First-principles data

At the PET-MAD-S 1.6+D3(BJ) (machine-learned potential) level, monoclinic Hf$_{3}$S$_{5}$Se [Cm, No. 8] shows a formation energy of -1.84 eV atom⁻¹.

At the r2SCAN+D3(BJ) level, tetragonal HgCl [I4/mmm, No. 139] shows a conduction-band effective mass of 0.59 m₀.

At the optPBE-vdW level, orthorhombic RhAlCu$_{2}$ [Pmm2, No. 25] (-3% (001) biaxial strain) shows a density of states N(E) averaged over approximately E$_{F}$ ± 0.2 eV of 0.425 states/eV per atom, an E$_{strain}$ of 19.34 meV per atom and a mean in-plane stress (negative in compression) of -7.722 GPa.

At the DFT (LDA) level, orthorhombic GeS$_{2}$ [Ibam, No. 72] shows a hole conductivity effective mass (directional harmonic mean) of 2.002 m₀.

According to HSEsol, monoclinic Sn$_{4}$Hg$_{2}$S$_{3}$Te$_{3}$ [Pm, No. 6] (at 2 gigapascals) has a computed bandgap energy of 0.74 eV.

At the GW (G0W0@HSE06) level, monoclinic AgCdAlTe$_{3}$ [Cm, No. 8] shows a computed E$_{g}$^dir of 1.622 eV.

According to GAM, monoclinic Ru$_{7}$Ga$_{3}$ [C2/m, No. 12] has a density of states N(E) averaged over approximately E$_{F}$ ± 0.2 eV of 0.873 states/eV per atom.

According to PET-OMat-S (machine-learned potential), tetragonal Pd$_{2}$NiGa [P4/mmm, No. 123] has an elastic stiffness c44 of 78.00 GPa, a Poisson's ratio (Hill) of 0.341, a v$_{L}$ (polycrystal) of 4.840 km s⁻¹, a polycrystalline transverse sound velocity of 2.379 km s⁻¹ and a Debye temperature from elastic wave velocities of 330.9 K.